| formula | case | functional | remark | result |
|---|---|---|---|---|
| zinc blende AlN co-doped with 12.5% Li and 12.5% V on the cation sites | cell and ions relaxed to zero stress, single Al<sub>36</sub>Li<sub>6</sub>V<sub>6</sub>N<sub>48</sub> SQS cell | r2SCAN+rVV10 | - | V per cation 21.19 Å3 |
| polar orthorhombic (Pca21) HfO2 with Al on 12.5% of the cation sites and compensating vacancies on 3.12% of the O sites | clamped to the polar phase's (111) plane at -2% biaxial strain, in its own lowest orientation, one quasi-random Hf28Al4O62 cell | r2SCAN+rVV10 | - | V per cation 31.93 Å3; in-plane film stress, averaged over the two in-plane directions (tensile > 0) -7.8 GPa |
| polar orthorhombic (Pca21) Hf<sub>0.5</sub>Zr<sub>0.5</sub>O<sub>2</sub> with Y on 12.5% of the cation sites and compensating vacancies on 3.12% of the O sites | (111) film, +2% biaxial strain, Hf<sub>14</sub>Zr<sub>14</sub>Y<sub>4</sub>O<sub>62</sub> SQS cell, homogeneous polarization switching via Pbcm with O crossing the cation planes | r2SCAN+rVV10 | the polar phase is strongly distorted | saddle-point volume per cation site 34.47 Å3; calculated bandgap (at the transition state) 3.70 eV |
| polar orthorhombic (Pca21) Hf<sub>0.5</sub>Zr<sub>0.5</sub>O<sub>2</sub> with Er on 6.25% of the cation sites and compensating vacancies on 1.56% of the O sites | -2% biaxially strained (111) film, disorder represented by a single Hf<sub>15</sub>Zr<sub>15</sub>Er<sub>2</sub>O<sub>63</sub> SQS, concerted polarization flip along the tetragonal pathway | r2SCAN+rVV10 | 4f levels left out | saddle-point volume per cation site 33.35 Å3; calculated bandgap (at the transition state) 4.16 eV |